Relaxed structures from a DFT study of interstitial O near the interface of amorphous HfO2 on monolayer MoS2

They can include metastable forms and reference structures, such as a clean host or a free molecule. Learned potentials proposed many of the starting structures, and made any amorphous part.

A periodic cell (H8Hf46Mo16O97S32, charge +2), relaxed in r2SCAN+rVV10:
199
Lattice="12.6898 0 0 0 10.9897 0 0 0 19.6023" pbc="T T T"
O 3.005 5.09 1.07
S 2.995 3.55 1.324
S 6.153 4.112 1.523
S 9.346 4.096 1.523
S 12.533 4.097 1.515
S 7.747 6.876 1.518
S 10.925 6.863 1.497
S 1.366 6.99 1.528
S 12.514 9.626 1.54
S 1.376 1.261 1.563
S 4.618 1.268 1.578
S 7.742 1.359 1.552
S 10.934 1.358 1.567
S 4.631 7.013 1.571
S 3.013 9.632 1.594
S 6.183 9.632 1.6
S 9.347 9.635 1.553
Mo 3.001 6.028 2.987
Mo 12.522 5.952 3.048
Mo 12.496 0.422 3.142
Mo 9.332 0.464 3.106
Mo 1.375 3.12 3.087
Mo 4.631 3.126 3.084
Mo 7.749 3.212 3.075
Mo 10.934 3.214 3.09
Mo 9.335 5.943 3.051
Mo 6.159 5.961 3.07
Mo 1.395 8.722 3.124
Mo 7.761 8.688 3.105
Mo 10.939 8.683 3.072
Mo 2.989 0.442 3.166
Mo 6.185 0.443 3.161
Mo 4.607 8.733 3.166
S 3.003 4.148 4.488
S 6.175 4.127 4.636
S 9.339 4.139 4.628
S 12.518 4.135 4.629
S 1.425 6.843 4.612
S 4.569 6.844 4.633
S 7.76 6.844 4.629
S 10.92 6.838 4.592
S 9.36 9.586 4.617
S 1.389 1.356 4.683
S 4.59 1.364 4.709
S 7.77 1.407 4.673
S 10.895 1.389 4.661
S 2.988 9.598 4.712
S 6.216 9.603 4.72
S 12.489 9.577 4.662
H 9.057 10.112 6.715
H 11.123 7.432 7.127
O 2.441 2.023 7.152
H 9.041 3.42 7.168
O 11.848 10.666 7.23
O 12.04 2.589 7.292
O 12.059 7.519 7.348
H 6.276 5.439 7.422
O 9.112 10.832 7.353
O 6.686 6.318 7.518
Hf 10.698 1.213 7.591
O 1.565 4.776 7.571
O 3.605 6.648 7.577
O 5.292 3.888 7.748
O 4.269 9.809 7.8
O 8.951 2.807 7.917
O 1.863 9.793 7.929
O 5.127 1.101 8.236
Hf 3.568 4.757 8.246
Hf 3.06 0.52 8.306
Hf 1.007 2.869 8.321
O 10.975 5.001 8.322
Hf 12.614 9.296 8.392
O 7.532 8.991 8.464
Hf 0.067 5.83 8.552
Hf 3.216 8.233 8.617
Hf 6.549 2.597 8.652
Hf 5.942 10.221 8.839
O 1.252 7.529 9.021
O 7.462 0.69 9.239
Hf 7.167 7.058 9.247
O 0.999 1.122 9.266
O 9.075 6.437 9.413
O 10.665 8.848 9.385
Hf 9.063 10.068 9.415
O 10.467 0.701 9.468
O 2.936 3.192 9.517
O 7.439 4.401 9.536
Hf 9.57 4.407 9.607
O 5.256 8.094 9.554
O 0.548 4.262 9.866
O 3.666 5.551 10.125
O 3.122 0.177 10.301
O 0.397 9.714 10.335
O 12.163 6.551 10.43
O 5.903 2.549 10.51
O 11.09 3.193 10.562
O 3.014 8.285 10.745
O 8.408 8.547 10.84
O 5.748 10.586 10.768
Hf 10.18 7.356 10.936
O 8.522 2.665 11.011
O 6.462 6.232 11.071
Hf 1.118 0.524 11.172
Hf 0.84 7.948 11.163
Hf 10.275 1.581 11.338
Hf 4.576 6.969 11.292
O 8.841 10.944 11.314
Hf 7.064 1.074 11.424
Hf 2.909 3.984 11.42
O 10.225 5.343 11.371
Hf 6.809 4.174 11.545
Hf 12.17 4.677 11.627
Hf 3.998 10.194 11.848
O 1.49 5.419 11.94
O 1.754 2.308 12.059
O 11.607 8.274 12.119
O 12.016 0.764 12.209
O 4.844 4.278 12.257
O 5.199 8.605 12.469
O 2.026 10.245 12.468
Hf 8.234 9.307 12.76
O 4.497 0.629 13.045
O 6.818 2.446 13.034
O 8.159 4.69 13.027
O 9.251 7.401 12.982
O 1.474 7.885 13.018
O 3.728 6.561 13.143
O 7.098 10.886 13.174
O 9.776 1.697 13.312
O 12.272 3.573 13.35
O 9.928 9.837 13.53
O 12.163 6.147 13.613
O 2.76 4.019 13.657
Hf 1.769 6.073 13.972
Hf 11.158 0.356 14.145
Hf 1.296 2.597 14.122
Hf 11.039 7.942 14.055
O 5.993 5.965 14.196
Hf 8.503 3.03 14.279
Hf 5.007 7.767 14.326
Hf 5.866 0.898 14.441
Hf 4.613 4.476 14.435
Hf 8.028 6.297 14.385
O 7.163 8.333 14.389
Hf 1.582 9.456 14.368
O 12.231 9.585 14.562
O 1.675 0.546 14.654
O 3.542 9.124 14.826
O 4.768 2.517 15.133
Hf 11.54 4.788 15.144
O 9.966 6.175 15.124
O 12.42 1.769 15.349
O 0.908 4.566 15.296
O 1.373 7.537 15.362
O 7.497 1.799 15.536
O 10.159 3.28 15.46
O 7.786 4.539 15.515
O 3.404 5.808 15.48
O 5.694 10.325 15.682
O 10.16 0.548 15.829
O 9.878 8.733 15.892
O 2.239 2.599 16.095
O 11.96 6.603 16.344
O 5.229 7.82 16.357
O 7.827 6.945 16.476
O 5.263 4.51 16.621
Hf 7.071 8.916 16.576
O 1.623 9.684 16.635
Hf 1.258 0.728 16.705
Hf 3.877 9.519 16.841
Hf 11.2 2.11 17.034
Hf 4.209 2.465 17.09
O 11.806 4.119 17.146
Hf 10.14 7.118 17.092
Hf 0.804 7.743 17.219
O 8.057 10.547 17.204
O 3.319 0.539 17.3
Hf 1.196 3.998 17.265
Hf 7.166 5.089 17.324
O 12.049 0.135 17.416
Hf 10.231 10.193 17.366
Hf 7.723 1.577 17.501
Hf 3.771 5.988 17.451
O 1.583 5.935 17.83
O 3.047 7.922 17.808
O 5.779 1.589 17.942
O 11.584 8.463 17.943
O 0.517 2.231 18.012
O 3.213 4 18.05
O 9.726 1.309 18.213
O 7.794 3.461 18.168
O 9.154 5.676 18.245
O 5.637 9.437 18.159
O 8.931 8.51 18.267
O 5.649 6.152 18.526
H 5.839 10.317 18.513
H 9.533 4.849 18.565
H 5.801 7.055 18.837
H 8.798 8.271 19.189

A periodic cell (H8Hf46Mo16O97S32, charge +1, net moment 1 μB), relaxed in r2SCAN+rVV10:
199
Lattice="12.6898 0 0 0 10.9897 0 0 0 19.6023" pbc="T T T"
O 0.979 7.411 0.109
S 1.123 1.763 1.514
S 4.289 1.763 1.494
S 7.46 1.765 1.497
S 10.644 1.777 1.527
S 2.699 4.493 1.507
S 5.882 4.481 1.506
S 9.057 4.477 1.538
S 12.219 4.485 1.519
S 7.46 7.23 1.472
S 10.636 7.218 1.471
S 4.288 7.255 1.484
S 2.709 10.016 1.486
S 5.861 10.022 1.498
S 9.052 10.024 1.458
S 12.24 10.018 1.456
S 1.091 7.289 1.588
Mo 9.043 0.845 3.043
Mo 2.734 6.325 3.045
Mo 5.874 6.334 3.037
Mo 9.041 6.334 3.046
Mo 4.289 9.085 3.044
Mo 7.453 9.075 3.003
Mo 10.649 9.073 2.992
Mo 2.711 0.848 3.062
Mo 5.875 0.848 3.055
Mo 12.224 0.832 3.057
Mo 1.121 3.584 3.082
Mo 4.293 3.583 3.059
Mo 7.461 3.584 3.071
Mo 10.642 3.587 3.103
Mo 12.19 6.318 3.064
Mo 1.121 9.131 3.054
S 9.046 9.962 4.517
S 1.119 1.739 4.615
S 7.459 1.747 4.622
S 10.62 1.722 4.634
S 4.297 1.758 4.618
S 2.723 4.503 4.621
S 5.873 4.519 4.61
S 9.038 4.52 4.636
S 12.23 4.504 4.649
S 1.129 7.257 4.572
S 4.306 7.258 4.602
S 7.452 7.264 4.586
S 10.61 7.271 4.587
S 2.724 10.009 4.618
S 5.889 9.989 4.594
S 12.203 9.98 4.569
H 9.012 10.03 6.715
H 11.228 7.318 7.101
O 2.509 1.89 7.189
H 9.099 3.318 7.178
O 12.122 2.477 7.315
O 11.952 10.569 7.285
H 6.369 5.326 7.419
O 12.151 7.397 7.373
O 9.215 10.704 7.37
O 6.794 6.196 7.52
Hf 10.778 1.109 7.589
O 1.645 4.65 7.605
O 3.694 6.516 7.593
O 5.377 3.766 7.758
O 4.35 9.681 7.81
O 9.02 2.698 7.922
O 1.947 9.657 7.959
O 5.207 0.978 8.249
Hf 3.136 0.393 8.319
Hf 1.095 2.737 8.341
Hf 3.651 4.629 8.264
O 11.063 4.872 8.35
Hf 0.01 9.173 8.421
O 7.615 8.88 8.464
Hf 0.151 5.703 8.573
Hf 3.303 8.103 8.631
Hf 6.631 2.478 8.657
Hf 6.018 10.102 8.852
O 1.345 7.394 9.049
O 7.542 0.57 9.247
Hf 7.257 6.94 9.249
O 1.085 0.998 9.301
O 9.163 6.321 9.425
O 10.75 8.74 9.409
Hf 9.145 9.956 9.419
O 10.531 0.606 9.467
O 7.523 4.285 9.547
O 3.03 3.081 9.552
Hf 9.656 4.289 9.625
O 5.346 7.974 9.56
O 0.65 4.144 9.908
O 3.743 5.448 10.137
O 3.211 0.05 10.322
O 12.244 6.435 10.444
O 0.494 9.579 10.366
O 5.993 2.432 10.518
O 11.178 3.079 10.583
O 3.105 8.17 10.764
O 8.487 8.433 10.842
O 5.837 10.463 10.785
Hf 10.265 7.242 10.941
O 8.611 2.549 11.018
O 6.555 6.115 11.076
Hf 1.214 0.395 11.201
Hf 0.943 7.809 11.189
Hf 10.363 1.465 11.344
Hf 4.672 6.853 11.299
O 8.924 10.831 11.319
Hf 7.148 0.96 11.431
Hf 2.972 3.889 11.428
O 10.312 5.23 11.387
Hf 6.898 4.058 11.553
Hf 12.254 4.561 11.645
Hf 4.083 10.072 11.871
O 1.558 5.337 11.967
O 1.841 2.189 12.081
O 11.699 8.147 12.13
O 12.102 0.647 12.216
O 4.926 4.157 12.253
O 5.293 8.486 12.483
O 2.121 10.122 12.505
Hf 8.315 9.193 12.76
O 6.91 2.34 13.041
O 8.261 4.576 13.032
O 9.338 7.289 12.981
O 4.596 0.515 13.055
O 3.809 6.443 13.126
O 1.556 7.774 13.06
O 7.196 10.778 13.186
O 9.871 1.593 13.319
O 12.371 3.474 13.37
O 10.014 9.732 13.518
O 2.845 3.91 13.668
O 12.265 6.056 13.688
Hf 1.851 5.971 14.015
Hf 1.387 2.481 14.137
Hf 11.116 7.845 14.051
Hf 11.249 0.248 14.153
O 6.097 5.835 14.172
Hf 8.607 2.924 14.285
Hf 5.089 7.624 14.33
Hf 4.709 4.348 14.419
Hf 8.128 6.183 14.391
O 7.254 8.212 14.382
Hf 1.662 9.321 14.419
Hf 5.962 0.785 14.452
O 12.306 9.476 14.575
O 1.769 0.411 14.68
O 3.629 8.985 14.844
O 4.864 2.402 15.139
O 10.083 6.095 15.139
Hf 11.643 4.688 15.208
O 12.515 1.653 15.349
O 1.013 4.438 15.32
O 3.536 5.727 15.447
O 1.423 7.411 15.433
O 7.591 1.698 15.538
O 10.258 3.183 15.479
O 7.897 4.435 15.522
O 5.785 10.214 15.687
O 10.243 0.449 15.826
O 9.924 8.63 15.882
O 2.348 2.467 16.1
O 5.35 7.699 16.345
O 12.057 6.412 16.52
O 7.921 6.827 16.474
O 5.368 4.402 16.61
Hf 7.186 8.8 16.562
Hf 1.361 0.593 16.722
O 1.715 9.552 16.683
Hf 3.991 9.391 16.849
Hf 11.305 1.98 17.042
Hf 4.316 2.329 17.107
Hf 10.224 7.029 17.109
O 11.932 3.955 17.18
O 8.144 10.449 17.19
O 3.426 0.41 17.311
Hf 1.325 3.846 17.282
Hf 7.256 4.985 17.328
Hf 0.903 7.61 17.343
O 12.136 0.023 17.403
Hf 3.886 5.864 17.426
Hf 10.313 10.082 17.364
Hf 7.826 1.473 17.501
O 1.774 5.767 17.764
O 3.187 7.792 17.796
O 5.889 1.457 17.947
O 11.619 8.415 17.905
O 0.638 2.079 18.03
O 3.348 3.843 18.079
O 9.819 1.191 18.219
O 7.881 3.359 18.172
O 9.246 5.571 18.239
O 5.765 9.288 18.153
O 8.984 8.411 18.271
O 5.738 6.063 18.528
H 5.973 10.158 18.527
H 9.632 4.752 18.57
H 5.879 6.973 18.826
H 8.795 8.173 19.183

A periodic cell (H8Hf46Mo16O97S32), relaxed in r2SCAN+rVV10:
199
Lattice="12.6898 0 0 0 10.9897 0 0 0 19.6023" pbc="T T T"
O 1.254 7.76 0.957
S 1.265 6.221 1.262
S 7.591 1.341 1.546
S 12.322 3.968 1.538
S 6.009 4.066 1.546
S 4.405 6.829 1.517
S 7.593 6.83 1.5
S 10.78 6.809 1.465
S 6.02 9.6 1.545
S 9.176 9.619 1.528
S 2.92 9.711 1.49
S 12.306 9.717 1.461
S 1.26 1.346 1.563
S 4.447 1.348 1.568
S 10.752 1.355 1.576
S 2.883 3.969 1.565
S 9.191 4.06 1.551
Mo 1.259 8.746 2.89
Mo 12.326 5.836 3.028
Mo 10.802 8.658 3.004
Mo 2.856 0.443 3.12
Mo 6.017 0.419 3.121
Mo 9.169 0.427 3.111
Mo 12.348 0.434 3.107
Mo 1.254 3.147 3.14
Mo 4.449 3.146 3.145
Mo 7.598 3.172 3.103
Mo 10.762 3.161 3.142
Mo 2.879 5.835 3.055
Mo 6.014 5.923 3.069
Mo 9.183 5.925 3.054
Mo 4.417 8.666 3.058
Mo 7.594 8.653 3.069
S 1.254 6.879 4.439
S 4.422 6.831 4.621
S 7.604 6.837 4.62
S 10.78 6.835 4.58
S 2.795 9.541 4.59
S 6.007 9.548 4.648
S 9.215 9.526 4.583
S 12.407 9.528 4.553
S 1.24 1.31 4.683
S 4.441 1.317 4.703
S 7.591 1.343 4.678
S 10.745 1.32 4.684
S 2.855 4.078 4.695
S 6.033 4.116 4.661
S 9.171 4.123 4.661
S 12.359 4.101 4.678
H 9.034 10.109 6.685
H 11.274 7.453 6.958
O 2.491 2.055 7.213
H 9.035 3.412 7.153
O 11.914 10.669 7.247
O 12.072 2.582 7.325
H 6.297 5.439 7.43
O 12.151 7.529 7.354
O 9.164 10.792 7.353
Hf 10.737 1.197 7.546
O 6.706 6.315 7.549
O 1.597 4.782 7.603
O 3.644 6.642 7.623
O 5.333 3.892 7.784
O 4.314 9.817 7.807
O 8.96 2.819 7.921
O 1.912 9.802 7.962
Hf 3.107 0.539 8.313
O 5.178 1.108 8.253
Hf 1.044 2.872 8.335
Hf 3.601 4.749 8.266
O 11.027 4.999 8.339
Hf 12.666 9.303 8.402
O 7.572 8.988 8.471
Hf 0.108 5.84 8.559
Hf 3.26 8.244 8.629
Hf 6.601 2.605 8.651
Hf 5.986 10.226 8.841
O 1.302 7.532 9.053
O 7.509 0.688 9.241
O 1.046 1.13 9.292
Hf 7.212 7.056 9.256
O 10.487 0.717 9.444
O 9.123 6.444 9.42
O 10.716 8.857 9.404
Hf 9.108 10.069 9.404
O 2.986 3.215 9.572
O 7.484 4.42 9.551
Hf 9.617 4.411 9.607
O 5.304 8.108 9.566
O 0.602 4.277 9.899
O 3.711 5.573 10.149
O 3.177 0.198 10.316
O 12.201 6.563 10.44
O 0.453 9.721 10.357
O 5.959 2.555 10.515
O 11.137 3.204 10.573
O 3.064 8.312 10.759
O 8.452 8.553 10.846
O 5.8 10.591 10.774
Hf 10.226 7.366 10.938
O 8.572 2.668 11.001
O 6.508 6.243 11.088
Hf 1.176 0.539 11.187
Hf 0.888 7.951 11.175
Hf 10.324 1.582 11.316
Hf 4.627 6.993 11.293
O 8.887 10.948 11.311
Hf 7.115 1.082 11.422
Hf 2.946 4.02 11.434
O 10.27 5.352 11.377
Hf 6.857 4.181 11.549
Hf 12.214 4.691 11.63
Hf 4.048 10.211 11.856
O 1.523 5.464 11.958
O 1.801 2.326 12.085
O 11.655 8.283 12.125
O 12.063 0.78 12.199
O 4.894 4.273 12.269
O 5.25 8.624 12.482
O 2.087 10.272 12.491
Hf 8.282 9.322 12.759
O 4.56 0.652 13.043
O 6.879 2.459 13.033
O 8.216 4.704 13.024
O 9.302 7.418 12.985
O 1.526 7.917 13.035
O 3.773 6.576 13.13
O 7.154 10.903 13.18
O 9.83 1.719 13.297
O 12.33 3.607 13.367
O 9.978 9.86 13.518
O 2.801 4.055 13.674
O 12.221 6.183 13.651
Hf 1.809 6.107 13.989
Hf 11.206 0.384 14.139
Hf 1.347 2.624 14.136
Hf 11.084 7.969 14.059
O 6.049 5.98 14.179
Hf 8.564 3.047 14.276
Hf 5.049 7.772 14.33
Hf 5.922 0.92 14.444
Hf 4.664 4.496 14.43
Hf 8.083 6.314 14.385
O 7.213 8.345 14.387
Hf 1.629 9.483 14.386
O 12.278 9.616 14.556
O 1.737 0.572 14.667
O 3.587 9.133 14.832
O 4.813 2.536 15.127
O 10.026 6.201 15.129
Hf 11.596 4.815 15.172
O 12.474 1.792 15.348
O 0.966 4.598 15.32
O 1.395 7.569 15.385
O 7.551 1.823 15.532
O 10.216 3.304 15.46
O 7.842 4.558 15.504
O 3.474 5.87 15.46
O 5.74 10.337 15.666
O 10.21 0.57 15.81
O 9.934 8.746 15.872
O 2.294 2.631 16.105
O 12.016 6.596 16.409
O 5.284 7.831 16.356
O 7.881 6.957 16.465
O 5.318 4.537 16.591
Hf 7.124 8.925 16.577
O 1.67 9.713 16.645
Hf 1.308 0.756 16.716
Hf 3.936 9.555 16.84
Hf 11.253 2.126 17.036
Hf 4.263 2.502 17.092
Hf 10.194 7.145 17.102
O 11.864 4.127 17.16
O 8.107 10.567 17.164
O 3.372 0.568 17.294
Hf 1.259 4.024 17.287
Hf 7.229 5.101 17.321
Hf 0.854 7.781 17.255
Hf 10.285 10.218 17.349
O 12.1 0.161 17.411
Hf 3.842 6.038 17.431
Hf 7.772 1.589 17.5
O 1.665 5.973 17.817
O 3.111 7.958 17.789
O 5.826 1.605 17.917
O 11.614 8.509 17.927
O 0.578 2.253 18.012
O 3.281 4.045 18.049
O 7.848 3.47 18.147
O 5.694 9.466 18.135
O 9.773 1.318 18.193
O 9.2 5.684 18.22
O 8.959 8.534 18.238
O 5.71 6.137 18.503
H 5.892 10.332 18.522
H 9.577 4.894 18.623
H 5.878 6.957 18.984
H 8.826 8.382 19.179

A periodic cell (H8Hf46Mo16O97S32), relaxed in r2SCAN+rVV10:
199
Lattice="12.6898 0 0 0 10.9897 0 0 0 19.6023" pbc="T T T"
O 0.981 7.421 0.096
S 1.139 1.757 1.511
S 4.307 1.758 1.49
S 7.479 1.76 1.496
S 10.661 1.775 1.528
S 2.714 4.486 1.5
S 5.902 4.473 1.504
S 9.077 4.469 1.538
S 12.234 4.478 1.515
S 7.479 7.226 1.468
S 10.649 7.214 1.466
S 4.307 7.255 1.476
S 2.729 10.017 1.476
S 5.882 10.023 1.493
S 9.068 10.023 1.457
S 12.253 10.02 1.451
S 1.104 7.29 1.578
Mo 9.061 0.84 3.048
Mo 2.748 6.324 3.032
Mo 5.891 6.331 3.033
Mo 9.059 6.329 3.046
Mo 1.14 9.127 3.043
Mo 4.308 9.085 3.038
Mo 7.47 9.071 3.003
Mo 10.666 9.07 2.99
Mo 2.73 0.843 3.059
Mo 5.894 0.844 3.056
Mo 12.241 0.827 3.058
Mo 1.137 3.58 3.077
Mo 4.308 3.579 3.055
Mo 7.48 3.577 3.074
Mo 10.663 3.583 3.108
Mo 12.21 6.316 3.058
S 9.064 9.954 4.52
S 1.134 1.736 4.617
S 7.474 1.742 4.628
S 10.639 1.714 4.642
S 4.313 1.755 4.619
S 2.739 4.504 4.618
S 5.886 4.515 4.61
S 9.056 4.515 4.641
S 1.149 7.257 4.571
S 4.319 7.257 4.596
S 7.467 7.26 4.585
S 10.63 7.267 4.586
S 2.74 10.005 4.615
S 5.904 9.985 4.596
S 12.225 9.971 4.57
S 12.253 4.505 4.651
H 8.996 10.045 6.7
H 11.268 7.325 7.042
O 2.517 1.892 7.216
H 9.082 3.313 7.174
O 12.121 2.481 7.343
O 11.961 10.574 7.31
H 6.363 5.326 7.418
O 12.169 7.396 7.384
O 9.219 10.692 7.376
O 6.785 6.196 7.535
Hf 10.778 1.107 7.577
O 1.646 4.645 7.621
O 3.698 6.51 7.611
O 5.376 3.761 7.772
O 4.352 9.674 7.82
O 9.009 2.703 7.928
O 1.95 9.651 7.975
Hf 3.138 0.389 8.326
O 5.208 0.973 8.26
Hf 3.65 4.623 8.272
Hf 1.1 2.732 8.355
O 11.063 4.87 8.36
Hf 0.013 9.17 8.431
O 7.613 8.875 8.472
Hf 0.151 5.699 8.578
Hf 3.305 8.098 8.642
Hf 6.633 2.476 8.66
Hf 6.019 10.098 8.859
O 1.35 7.384 9.065
O 7.541 0.566 9.251
O 1.091 0.992 9.316
Hf 7.256 6.937 9.258
O 9.163 6.319 9.431
O 10.752 8.741 9.42
Hf 9.146 9.955 9.417
O 10.517 0.614 9.461
O 3.034 3.083 9.573
O 7.521 4.287 9.556
Hf 9.654 4.286 9.628
O 5.347 7.972 9.573
O 0.652 4.143 9.924
O 3.742 5.449 10.147
O 3.217 0.046 10.331
O 12.24 6.433 10.448
O 0.499 9.572 10.378
O 5.995 2.429 10.523
O 11.176 3.08 10.59
O 3.108 8.168 10.776
O 8.487 8.43 10.847
O 5.841 10.458 10.793
Hf 10.264 7.241 10.946
O 8.61 2.546 11.018
O 6.557 6.114 11.088
Hf 1.219 0.391 11.212
Hf 0.943 7.799 11.197
Hf 10.364 1.461 11.341
Hf 4.673 6.849 11.308
O 8.924 10.827 11.32
Hf 7.149 0.958 11.435
Hf 2.968 3.894 11.438
O 10.309 5.229 11.393
Hf 6.897 4.054 11.559
Hf 12.251 4.561 11.652
Hf 4.085 10.068 11.879
O 1.554 5.345 11.976
O 1.844 2.184 12.092
O 11.699 8.142 12.136
O 12.102 0.645 12.212
O 4.926 4.156 12.26
O 5.297 8.484 12.49
O 2.126 10.12 12.516
Hf 8.314 9.19 12.763
O 6.911 2.338 13.043
O 8.262 4.574 13.034
O 9.337 7.287 12.985
O 4.6 0.513 13.059
O 3.806 6.444 13.132
O 1.555 7.774 13.069
O 7.2 10.778 13.192
O 9.871 1.591 13.316
O 12.373 3.471 13.373
O 10.015 9.729 13.514
O 2.844 3.911 13.676
O 12.263 6.054 13.696
Hf 1.847 5.972 14.026
Hf 1.386 2.478 14.145
Hf 11.113 7.842 14.06
Hf 11.247 0.247 14.155
O 6.095 5.835 14.174
Hf 8.608 2.921 14.289
Hf 5.088 7.623 14.337
Hf 4.708 4.348 14.428
Hf 8.128 6.182 14.396
O 7.254 8.209 14.386
Hf 1.659 9.317 14.43
Hf 5.965 0.782 14.459
O 12.305 9.475 14.573
O 1.768 0.407 14.687
O 3.627 8.981 14.849
O 4.86 2.397 15.139
O 10.082 6.09 15.142
Hf 11.641 4.684 15.218
O 12.513 1.651 15.348
O 1.011 4.434 15.326
O 1.418 7.408 15.442
O 7.59 1.698 15.539
O 10.256 3.18 15.478
O 7.893 4.433 15.52
O 3.535 5.728 15.453
O 5.781 10.208 15.684
O 10.239 0.445 15.817
O 9.934 8.621 15.874
O 2.346 2.463 16.102
O 5.347 7.696 16.348
O 12.055 6.404 16.528
O 7.921 6.825 16.473
O 5.367 4.399 16.604
Hf 7.18 8.795 16.572
Hf 1.355 0.588 16.729
O 1.712 9.546 16.69
Hf 3.988 9.387 16.856
Hf 11.304 1.971 17.045
Hf 4.314 2.322 17.108
Hf 10.226 7.029 17.115
O 11.929 3.948 17.183
O 8.142 10.445 17.173
O 3.423 0.405 17.312
Hf 1.322 3.84 17.287
Hf 7.259 4.98 17.33
O 12.136 0.017 17.401
Hf 3.883 5.859 17.433
Hf 0.897 7.605 17.36
Hf 10.316 10.082 17.359
Hf 7.827 1.466 17.505
O 1.772 5.76 17.767
O 3.185 7.786 17.796
O 5.888 1.452 17.94
O 11.616 8.412 17.905
O 0.637 2.074 18.029
O 3.348 3.838 18.075
O 9.817 1.18 18.21
O 7.886 3.353 18.16
O 9.242 5.566 18.229
O 5.76 9.288 18.151
O 8.98 8.415 18.263
O 5.738 6.043 18.521
H 5.962 10.152 18.541
H 9.626 4.763 18.597
H 5.884 6.926 18.887
H 8.812 8.212 19.188
